Calculated properties

## tetragonal Ti$_{3}$WAl$_{2}$ in P4/mmm, No. 123
PBEsol+DMFT results
long-time d-shell moment in the paramagnet (maximum over sites): 0.255 μ_B
maximum short-time (τ = 0) d-shell moment: 1.674 μ_B
quasiparticle mass renormalization: 1.182